aqueous [Ce(C5H7O2)(H2O)7]²⁺, tricapped trigonal prismatic, doublet, ligand bound by 2 carbonyl O; ligand, in any protonation state: acetylacetonate / ωB97M-V/SMD//B3LYP-D4 with no outer waters / lowest Wiberg bond order from Ce to the ligand's carbonyl O: 0.42 / highest Wiberg bond order from Ce to the ligand's carbonyl O: 0.46 / smallest Ce–O(water) Wiberg bond index (WBI): 0.26 / maximum cerium–water bond order (Wiberg): 0.28